DFT results

When the reaction O-H* + MoO2Cl2 → O-MoO2Cl* + HCl at a full inhibitor layer of (diethylamino)trimethylsilane (bound by SiMe3(NEt2) + H* → SiC3H9* + C4H11N; 2.8 per nm²) on non-crystalline SiO2 with 4.1 surface OH groups per square nanometer (in-plane cell area 1.45 nm², pressure of the gas 10 Pa) is calculated with transition-state theory on rev-vdW-DF2//r²SCAN+rVV10 (remark: not checked against measurements; one patch of a glass that a learned potential made; the slab has a lower form; with estimated vibrations), the activation energy for reaction out of the adsorbed state from the Arrhenius equation at 400 °C is 1.24 eV, the log10 of the first-order rate constant for reaction of the adsorbed species, in s⁻¹, at 400 °C is 2.2, the log10 of the reverse rate constant in s⁻¹ at 400 °C is 7.8 and the log10 of the reactive sticking coefficient at 400 °C is -12.5.
When the reaction O-H* + MoO2Cl2 → O-MoO2Cl* + HCl at a full inhibitor layer of butanoic acid (bound by nPrCOOH + OH* → C4H7O2* + H2O; 4.5 per nm²) on non-crystalline Al2O3 with 7.2 surface OH groups per square nanometer (in-plane cell area 1.11 nm², pressure of the gas 10 Pa) is calculated with transition-state theory on HSE06-D3(BJ)//r²SCAN+rVV10 (remark: not checked against measurements; from a constrained structure, not a true saddle; one patch of a glass that a learned potential made; the constraint may raise the top; the slab has a lower form; the true top may be higher; with estimated vibrations), the activation energy for reaction out of the adsorbed state from the Arrhenius equation at 400 °C is 2.41 eV, the log10 of the first-order rate constant for reaction of the adsorbed species, in s⁻¹, at 400 °C is -5.7 and the log10 of the reactive sticking coefficient at 400 °C is -19.2.
When the reaction HfI4 → HfI3* + I* at a full inhibitor layer of pyridine (bound by pyridine → C5H4N* + ½ H2; 4.7 per nm²) on bare W(110) (1.48 nm² cell, gas at 10 Pa) is calculated with transition-state theory on optB88-vdW//r²SCAN+rVV10 (remark: not checked against measurements; from a constrained structure, not a true saddle; the inhibitors move aside, over an unknown barrier; with estimated vibrations), the activation energy for reaction out of the adsorbed state from the Arrhenius equation at 250 °C is 0.74 eV, the log10 of the first-order rate constant for reaction of the adsorbed species, in s⁻¹, at 250 °C is 5.0, the log10 of the reverse rate constant in s⁻¹ at 250 °C is 12.6 and the log10 of the one-way (forward) rate per site in s⁻¹ at 250 °C, with no reverse reaction is -4.0.
When the reaction O-H* + RuO4 → O-RuO3(OH)* on hydroxylated m-ZrO2(-111), bridging OH coverage 4.5 nm⁻² (in-plane cell area 1.33 nm², pressure of the gas 10 Pa) is calculated with transition-state theory on r²SCAN+rVV10 (remark: this method missed its lab check on sticking probabilities; includes a rearrangement of the surface), the activation energy for reaction out of the adsorbed state from the Arrhenius equation at 250 °C is 0.92 eV, the log10 of the frequency factor for reaction of the adsorbed molecule in s⁻¹ at 250 °C is 13.2, the log10 of the first-order rate constant for reaction of the adsorbed species, in s⁻¹, at 250 °C is 4.4 and the log10 of the one-way (forward) rate per site in s⁻¹ at 250 °C, with no reverse reaction is 3.8.
We ran transition-state theory on rev-vdW-DF2//r²SCAN+rVV10 on the reaction [C2H4S2]H* + MoO2Cl2 → [C2H4S2]MoO2Cl* + HCl at a full inhibitor layer of 1,2-ethanedithiol (bound by ethanedithiol + NH2* → C2H5S2* + NH3; 3.4 per nm²), less one molecule per cell, on amorphous Si3N4 with 4.3×10¹⁴ cm⁻² NH2 and 4.3×10¹⁴ cm⁻² NH (in-plane cell area 1.16 nm², pressure of the gas 10 Pa) (remark: not checked against measurements; its edge-sharing tetrahedra may be unusually reactive; one patch of a glass that a learned potential made; the reference layer relaxed to a lower form; the slab has a lower form; with estimated vibrations) and found that its activation energy for reaction out of the adsorbed state from the Arrhenius equation at 400 °C is 0.92 eV, its log10 of the first-order rate constant for reaction of the adsorbed species, in s⁻¹, at 400 °C is 7.5, its log10 of the reverse rate constant in s⁻¹ at 400 °C is 10.8 and its log10 of the reactive sticking coefficient at 400 °C is -6.4.
We ran transition-state theory on rev-vdW-DF2//r²SCAN+rVV10 on the reaction Hf(NMe2)4 → HfC8H24N4(H)* (in which the surface's O-H bond parts, with what it took from the surface in brackets; Hf(NMe2)4 = tetrakis(dimethylamido)hafnium) at a full inhibitor layer of hexafluoroacetylacetone (enol) (bound by Hhfac + OH* → C5HO2F6* + H2O; 2.5 per nm²) on amorphous HfO2 with 6.7 OH per nm² (1.19 nm² cell, gas at 10 Pa) (remark: not checked against measurements; an unconfirmed saddle; one patch of a glass that a learned potential made; with estimated vibrations) and found that its activation energy for reaction out of the adsorbed state from the Arrhenius equation at 250 °C is 0.96 eV, its log10 of the first-order rate constant for reaction of the adsorbed species, in s⁻¹, at 250 °C is -0.5 and its log10 of the one-way (forward) rate per site in s⁻¹ at 250 °C, with no reverse reaction is -11.4.
When the reaction [CH3O3S]* + Ru(tmm)(CO)3 → [CH3O3S]Ru(tmm)(CO)2* + CO (Ru(tmm)(CO)3 = tricarbonyl(trimethylenemethane)ruthenium) at a full inhibitor layer of methanesulfonic acid (bound by MeSO3H → CH3SO3* + ½ H2; 5.7 per nm²) on bare Ru(0001) (1.57 nm² cell, gas at 10 Pa) is calculated with transition-state theory on rev-vdW-DF2//r²SCAN+rVV10 (remark: not checked against measurements; an unconfirmed saddle; with estimated vibrations), the activation energy for reaction out of the adsorbed state from the Arrhenius equation at 250 °C is 1.51 eV, the log10 of the first-order rate constant for reaction of the adsorbed species, in s⁻¹, at 250 °C is -2.1 and the log10 of the reactive sticking coefficient at 250 °C is -17.6.
When the reaction Si-H* + Si2H6 → Si-SiH3* + SiH4 on Si(110) slab with one H adsorbed on each Si atom of the top layer (in-plane cell area 1.25 nm², pressure of the gas 10 Pa) is calculated with transition-state theory on r²SCAN+rVV10 (remark: this method missed its lab check on sticking probabilities), the activation energy for reaction out of the adsorbed state from the Arrhenius equation at 250 °C is 2.29 eV, the log10 of the frequency factor for reaction of the adsorbed molecule in s⁻¹ at 250 °C is 11.3, the log10 of the first-order rate constant for reaction of the adsorbed species, in s⁻¹, at 250 °C is -10.7, the log10 of the reverse rate constant in s⁻¹ at 250 °C is -12.7 and the log10 of the reactive sticking coefficient at 250 °C is -24.4.
When the reaction MoO2Cl2 → MoO2Cl* + Cl* at a full inhibitor layer of thiophene (bound by thiophene → C4H3S* + ½ H2; 3.9 per nm²), less one molecule per cell, on bare TiN(100) (1.78 nm² cell, gas at 10 Pa) is calculated with transition-state theory on optB88-vdW//r²SCAN+rVV10 (remark: not checked against measurements; its electronic state is in doubt; the inhibitors move aside, over an unknown barrier; with estimated vibrations), the activation energy for reaction out of the adsorbed state from the Arrhenius equation at 400 °C is 0.81 eV, the log10 of the first-order rate constant for reaction of the adsorbed species, in s⁻¹, at 400 °C is 7.1, the log10 of the reverse rate constant in s⁻¹ at 400 °C is 9.5 and the log10 of the one-way (forward) rate per site in s⁻¹ at 400 °C, with no reverse reaction is 4.2.
When the reaction O-[C6H11]* + Ru(EtCp)2 → O-Ru(EtCp)* + [C6H11]EtCp (Ru(EtCp)2 = bis(ethylcyclopentadienyl)ruthenium) at a full inhibitor layer of 3-hexyne (bound by hexyne + H* → C6H11*; 2.7 per nm²) on non-crystalline TiO2 with 4.1 surface OH groups per square nanometer (in-plane cell area 1.46 nm², pressure of the gas 10 Pa) is calculated with transition-state theory on rev-vdW-DF2//r²SCAN+rVV10 (remark: not checked against measurements; a higher saddle may lie on the way; an unconfirmed saddle; one patch of a glass that a learned potential made; with estimated vibrations), the activation energy for reaction out of the adsorbed state from the Arrhenius equation at 250 °C is 3.06 eV, the log10 of the first-order rate constant for reaction of the adsorbed species, in s⁻¹, at 250 °C is -16.8, the log10 of the reverse rate constant in s⁻¹ at 250 °C is -2.7 and the log10 of the reactive sticking coefficient at 250 °C is -30.5.
We ran transition-state theory on r²SCAN+rVV10 on the reaction [C4H9S]* + Hf(NMe2)4 → NMe2* + [C4H9S]Hf(NMe2)3 (Hf(NMe2)4 = tetrakis(dimethylamido)hafnium) at a full inhibitor layer of butanethiol (bound by BuSH → C4H9S* + ½ H2; 5.6 per nm²) on bare Cu(110) (1.08 nm² cell, gas at 10 Pa) (remark: not checked against measurements; a structure isn't fully relaxed; a surface atom is drawn up, over an unknown barrier; an inhibitor lifts off the surface, over an unknown barrier; from a constrained structure, not a true saddle; includes a rearrangement of the surface; the top may be a constrained point on the way into the layer; with estimated vibrations) and found that its activation energy for reaction out of the adsorbed state from the Arrhenius equation at 250 °C is 2.64 eV, its log10 of the frequency factor for reaction of the adsorbed molecule in s⁻¹ at 250 °C is 9.9, its log10 of the first-order rate constant for reaction of the adsorbed species, in s⁻¹, at 250 °C is -15.6 and its log10 of the reactive sticking coefficient at 250 °C is -30.5.
When the reaction MoO2Cl2 → MoO2Cl* + Cl* on bare Pt(111) (1.07 nm² cell, gas at 10 Pa) is calculated with transition-state theory on rev-vdW-DF2//r²SCAN+rVV10 (remark: this method missed its lab check on sticking probabilities; a higher saddle may lie on the way; a lower path may exist; its electronic state is in doubt; the adsorbed molecule has a nearly broken bond), the activation energy for reaction out of the adsorbed state from the Arrhenius equation at 250 °C is 0.10 eV, the log10 of the first-order rate constant for reaction of the adsorbed species, in s⁻¹, at 250 °C is 12.2 and the log10 of the one-way (forward) rate per site in s⁻¹ at 250 °C, with no reverse reaction is 4.2.